Calculations on a Ga atom (bonded to 5 O; 3.61 Å from the defect) at an O vacancy holding one H (charge -1; as H on metal; the missing O was bonded to 3 Ga; nearest metals Ga at 1.7 Å, Ga at 1.9 Å, Ga at 2.1 Å, Ga at 3.1 Å and Ga at 3.3 Å) in Ga$_{2}$O$_{3}$ (amorphous) with LAK on r2SCAN geometries (remark: such values missed their lab check; a learned potential made the glass; metals trap two of the electrons; includes a lasting rearrangement of the glass) yield a gallium-71 quadrupolar coupling C_Q of -14.4 MHz. With DFT (r2SCAN), we obtain for a Ga atom (bonded to 5 O at 1.81 to 2.02 Å) in amorphous gallium zinc oxide with an atomic Ga:Zn ratio of 1:1 (pristine, quenched model 3) (remark: such values missed their lab check; a learned potential made the glass) a gallium-71 quadrupolar coupling C_Q of -16.0 MHz and a η (EFG) of 0.55. With LAK on r2SCAN geometries, we obtain for a Ga atom (bonded to 4 O; 3.39 Å from the defect) at an O vacancy holding two H (charge 0; as two H on metals; the missing O was bonded to 3 Ga; nearest metals Ga at 1.9 Å, Ga at 2.0 Å, Ga at 2.1 Å, Ga at 3.7 Å and Ga at 3.9 Å) in amorphous indium gallium oxide with an atomic In:Ga ratio of 1:5 (remark: such values missed their lab check; a learned potential made the glass) a gallium-71 quadrupolar coupling C_Q of 19.6 MHz. Calculations on a Ga atom (bonded to 4 O; 2.83 Å from the defect) at interstitial H (charge -1; as H on metal; nearest metals Ga at 1.6 Å, Ga at 2.6 Å, Ga at 2.7 Å, Ga at 2.8 Å and Zn at 2.9 Å) in amorphous gallium zinc oxide with an atomic Ga:Zn ratio of 5:1 with HSE06 on r2SCAN geometries (remark: such values missed their lab check; a learned potential made the glass; usually not the lowest form at this charge) yield a gallium-71 quadrupolar coupling C_Q of 5.5 MHz. With DFT (r2SCAN), we obtain for a Ga atom (bonded to 4 O; 3.96 Å from the defect) at an O vacancy (charge +2; the missing O was bonded to 1 In and 2 Ga; nearest metals In at 2.4 Å, Ga at 2.5 Å, Ga at 2.6 Å, Ga at 2.8 Å and Ga at 3.2 Å) in amorphous indium gallium oxide with an atomic In:Ga ratio of 1:2 (remark: such values missed their lab check; a learned potential made the glass; includes a lasting rearrangement of the glass) a gallium-71 quadrupolar coupling C_Q of 17.7 MHz and a η (EFG) of 0.45. Calculations on a Ga atom (bonded to 4 O; 3.52 Å from the defect) at an O vacancy (charge 0; the missing O was bonded to 2 Ga and 1 Zn; nearest metals Ga at 1.4 Å, Ga at 1.7 Å, Zn at 2.1 Å, Ga at 3.5 Å and Ga at 3.8 Å) in amorphous gallium zinc oxide with an atomic Ga:Zn ratio of 2:1 with HSE06 on r2SCAN geometries (remark: such values missed their lab check; a learned potential made the glass) yield a gallium-71 quadrupolar coupling C_Q of 16.2 MHz. With LAK on r2SCAN geometries, we obtain for a Ga atom (bonded to 5 O; 3.54 Å from the defect) at an O vacancy holding one H (charge -1; as H on metal; the missing O was bonded to 3 In and 1 Ga; nearest metals In at 1.9 Å, Ga at 2.1 Å, In at 2.1 Å, In at 2.6 Å and In at 3.3 Å) in amorphous In-Ga oxide (In:Ga = 2:1) (remark: such values missed their lab check; a learned potential made the glass; the structure isn't a minimum in HSE06; it may ionize in a larger cell; metals trap two of the electrons, and in HSE06 such forms are almost never as stable as charge +1) a gallium-71 quadrupolar coupling C_Q of 15.7 MHz. With DFT (r2SCAN), we obtain for a Ga atom (bonded to 4 O at 1.81 to 1.90 Å) (the 2nd highest in coupling of 3 such) in amorphous In-Ga-Zn oxide (In:Ga:Zn = 1:4:1) (defect-free, quenched sample 6) (remark: such values missed their lab check; a learned potential made the glass; the sign means little, as η is near 1) a gallium-71 quadrupolar coupling C_Q of 13.9 MHz and a η (EFG) of 0.92. Calculations on a Ga atom (bonded to 4 O; 3.53 Å from the defect) at interstitial H (charge -1; as a hydroxyl; nearest metals Ga at 2.3 Å, Zn at 2.4 Å, Ga at 2.6 Å, Ga at 2.7 Å and Zn at 2.8 Å) in amorphous gallium zinc oxide with an atomic Ga:Zn ratio of 1:2 with DFT (r2SCAN) (remark: such values missed their lab check; a learned potential made the glass; it may ionize in a larger cell; metals trap two of the electrons, and in HSE06 such forms are almost never as stable as charge +1; the sign means little, as η is near 1) yield a gallium-71 quadrupolar coupling C_Q of -16.7 MHz and a η (EFG) of 0.96.